Computed values

Ta3VSe8, two-dimensional (2D) nanosheet by LDA => work function Φ 5.05 eV
ReSSe, two-dimensional (2D) nanosheet by r²SCAN (remark: doubtful) => work function Φ 3.73 eV
ZrSnS2Se2, sheet by GGA-PBE (remark: doubtful) => work function Φ 6.30 eV
VSnSe4, sheet, +2% uniaxial strain along a shortest lattice vector by GGA-PBE => work function Φ 5.43 eV
chromium diselenide, two-dimensional (2D) nanosheet, +1% in-plane uniaxial strain perpendicular to the shortest lattice vector by GGA-PBE => work function Φ 5.54 eV
ordered ReS1.5Se0.5, two-dimensional (2D) nanosheet by HSE (remark: doubtful: this k-mesh is coarse for a metal) => work function Φ 4.44 eV
TaSn3Se8, two-dimensional (2D) nanosheet, biaxial in-plane strain ε = +3% by r2SCAN+rVV10 => work function Φ 5.87 eV
VAsBr, two-dimensional (2D) nanosheet by HSEsol (remark: doubtful: this k-mesh is coarse for a metal) => work function Φ 5.24 eV